DFT results

orthorhombic MgInBr<sub>3</sub> (magnesium indium bromide) (Pnma), (100) face, In termination above Br, Br, Mg, In, Br, Br and Mg, from the bulk band edges; HSE06; ionization energy: 4.92 eV
Mn3AuN(110) (Pm-3m, #221), terminated by a half layer of Mn over MnAuN; r²SCAN; outer atoms move out from slab middle (Mn): -0.07 Å
orthorhombic Ba<sub>4</sub>YSbO<sub>8</sub> (Cmmm), (111) face, O termination above 2 Ba, from the bulk band edges; HSE06; ionization energy: 4.54 eV
triclinic AgCoF<sub>6</sub> (silver cobalt fluoride) (P-1), (12-1) face, 0.5 F (out of AgCoF<sub>2</sub>) termination above 0.5 F (out of 2 F), 0.5 F (out of 2 F), half a layer of AgCoF<sub>2</sub>, 1.5 F (out of 2 F), 1.5 F (out of 2 F), AgCoF<sub>1.5</sub> (out of AgCoF<sub>2</sub>) and 2 F; r2SCAN+U+rVV10; moment within spheres of topmost atoms (Co): 2.89 μB
trigonal Mg<sub>3</sub>Nb<sub>6</sub>O<sub>11</sub> (magnesium niobium oxide) (P-3m1), (01-11) face, Nb<sub>4</sub>O<sub>5</sub> termination above Mg; r²SCAN; work function: 3.12 eV
ternary skutterudite Co<sub>2</sub>Ge<sub>3</sub>Te<sub>3</sub>, substitutional O impurity at the Te site, frac. coords [0.05, 0.6, 0.6], Wyckoff symbol 18f; r2SCAN with HSE06 band edges (remark: further charges may be stable); transition level above valence band (0/-1): 0.89 eV; transition level below conduction band (0/-1): 0.20 eV
BaGeO3 (P212121), (100) surface, ending in Ge over Ba2O6; r²SCAN; filled surface states above valence top: 1.00 eV; tensile surface stress averaged over directions: -0.7 N/m
rhombohedral SmSI (R-3m); r2SCAN+rVV10 (remark: 4f levels left out); exfoliation energy: 12.1 meV/Å²; exfoliation energy: 36 meV/atom; layer ionisation energy: 6.63 eV; layer electron affinity: 3.70 eV
AgZn2GaO4 (I-42m), (101) surface, ending in half a plane of Ag over O; r²SCAN; surface energy: 0.93 J/m²
monoclinic Dy<sub>2</sub>O<sub>3</sub>, substitutional C impurity at the O site, crystallographic site 2a located at 0, 0, 0; r2SCAN with HSE06 band edges; unpaired electrons (charge +4): 0.00; unpaired electrons (charge +3): 1; unpaired electrons (charge +2): 0.00; unpaired electrons (charge 0): 2; unpaired electrons (charge -1): 1; unpaired electrons (charge -2): 0.00
rhombohedral MgIn<sub>2</sub>Se<sub>2</sub>S<sub>2</sub> (R-3m), (0001) face, Se termination above In; r2SCAN+rVV10; cleavage energy: 15.8 meV/Å²; tensile surface stress averaged over directions: 0.1 N/m
beta-Al<sub>2</sub>TiO<sub>5</sub> (Cmcm), (011) face, O termination above TiO, from the bulk band edges; HSE06; electron affinity: 3.09 eV